First-principles data

| crystal | space group | case | theory | remark | computed band gap [eV] |
|---|---|---|---|---|---|
| Ag7Al | Fmmm, #69 | +4.5% [010]/[100] shear strain | DFT-HSE06 | - | 0.00 |
| La4NiO8 | Cmmm, #65 | +4.5% [010]/[001] shear strain | DFT-HSE06 | doubtful: the cells may differ in a second way, such as a distortion that only some of them made, so their differences needn't come from the stated change | 2.27 |
| MgPb4Se4Te | I4mm, #107 | - | DFT-HSE06 | - | 0.88 |
| Ta2TiMoSi4 | Pmm2, #25 | - | TM | - | 0.00 |